Simulation summary

At the PBE0-D3(BJ) on r2SCAN+rVV10 geometries level, one Ar atom in Si4O5N2 in the amorphous state (remark: not checked against measurements; a learned potential made the glass) shows an overall permeation barrier along the optimal minimum-energy path (MEP) through the glass, referenced to the isolated gas species (5-cell median) of 2.24 eV and a migration barrier from the lowest-energy site to the highest saddle point on the most favorable path through the glass, median across 5 simulation cells of 2.48 eV.
According to r2SCAN with HSE06 band edges, a Li dopant on a Ga site in wurtzite GaN (remark: a further charge may be stable) has an upper limit of the stable charge-state range of 0.00 e and a lower limit of the stable charge states of -2 e.
According to r2SCAN, N_O accompanied by added F near the interface of an a-SiO2 layer on a-InGaZnO4 (model #2) (6.4 Å from interface 1 on the amorphous InGaZnO4 side) (remark: one site in one model; its depth differs with its charge; not checked against measurements) has an energy released on binding a free F atom, with the defect in charge state -1 both before and after of 2.72 eV, an Eb(F) at EF = midgap of a-InGaZnO4 (vs. free F atom, Eb > 0 means bound) of 3.25 eV and an energy released on binding a free F atom, with the Fermi level at the conduction-band minimum of amorphous InGaZnO4 of 4.00 eV.
According to r2SCAN+rVV10, Sc-substituted GaN in the layered hexagonal phase, kept flat, with Sc at 41.7% cation-site occupancy (Ga28Sc20N48 SQS supercell, one configuration, coherent with wurtzite (0001) at -2% biaxial strain) (remark: not checked against measurements) has an energy relative to the wurtzite film of 389.4 meV per formula unit.
According to PBE0-D3(BJ)/SMD//B3LYP-D4, the aqueous cleavage of the Si-H bond of Si(SiH3)(PH2)(OH)-H (a cluster model of silicon with phosphorus) by F⁻ (3 extra explicit H2O, [etchant] = 1 M, associative pathway) (remark: this method missed its lab check) has a G_rel of the reactant complex (RC) at 25 °C, with the infinitely separated reactants set to zero of 15.2 kJ mol⁻¹, a Gibbs energy of activation Δ‡G for TS1 measured from the isolated reactants (formation of the Si-F bond, 25 °C) of 47.8 kJ mol⁻¹, a G_rel of the 1st intermediate (adduct, T = 25 °C, referenced to separated reactants) of 28.2 kJ mol⁻¹, a ΔG(IM2) relative to isolated reactants (bond cleaved, new group on central atom, T = 25 °C) of 78.7 kJ mol⁻¹, a free energy of the third transition state (2 hydrogen transfers) relative to the isolated reactants at 25 °C of 75.5 kJ mol⁻¹ and a relative free energy of the product complex (PC) at 25 °C, with the sum of the isolated reactants set to zero of -42.2 kJ mol⁻¹.
According to r2SCAN+rVV10, a ferroelectric Pca2_1 Hf0.5Zr0.5O2(001) film sandwiched between W(110) electrodes under short-circuit conditions (8 cation planes thick, ordered alloy, bcc W strained to fit the film, single domain, polarization counted from cubic fluorite, with Si in place of all the outermost cations at its top interface, polarized toward the top interface, planes counted from the interface that the polarization points away from) (remark: not checked against measurements) has a layer-resolved density of states at EF for cation layer 7 of 0.0095 per eV per cation and a layer-resolved density of states at EF for cation layer 8 of 0.035 per eV per cation.
According to r2SCAN, the P-doped (11-21)[1-100] symmetric tilt GB in hcp Ru (one solute per 0.84 nm² of GB, occupying the Ru site that is most compressed) (remark: this method missed its lab check) has an E_seg vs. substitutional solute in bulk Ru (E_seg < 0: segregation favored) of -0.16 eV.
According to DD-RSH-CAM, W on Al's site in Al7BN8 (Cm) (an ordered alloy, on the 4b site with 4 N neighbours at a mean 1.90 Å) has an upper limit of the stable charge-state range of 3 e.
At the PBE0-D3(BJ)/SMD//B3LYP-D4 level, the oxidative attack of Br2 on the Ga–As bond of the GaCl2(H2O)–AsH2 cluster model of GaAs in water (3 more waters included explicitly, 1 mol dm⁻³ etchant, oxidation proceeds stepwise) (remark: this method missed its lab check; the change with temperature is unreliable; the metal has fewer neighbors than in many solids, so may react far more easily than its film; the metal may hold too few waters; ωB97M-V's barriers on metals are below measured ones) shows a log10 of the per-bond transition state theory rate in s⁻¹ at 80 °C in 1 M etchant of -2.4.
At the PBEsol level, Si-doped polar orthorhombic (Pca2_1) HfO2 with Si on 3.12% of the cation sites and uncompensated vacancies on 1.56% of the O sites (zero pressure, one Hf31SiO63 SQS) (remark: not checked against measurements) shows an average low-frequency dielectric constant at constant strain of 22.7, a tr(ε∞)/3 of 5.35, a static k value along the long a-axis at fixed strain of 20.0, a κ along b (static, fixed strain) of 25.0 and an εc at fixed strain (static, polar axis) of 23.1.
At the HSE06 level, interstitial H in non-crystalline In-Ga oxide of metal ratio In:Ga = 2:1 (site-averaged) (remark: a learned potential made the glass; not checked against measurements; the RPA puts such levels lower in energy) shows a +1/-1 charge-state transition level measured downward from the CBM (non-hydride configurations excluded at -1) of -1.15 eV.
According to ωB97M(2)//PBE0-D3(BJ), the gas-phase reaction SeH(OMe) → SeH2 + HCHO (remark: not checked against measurements) has a ΔrH(298 K) of -18.8 kJ mol⁻¹.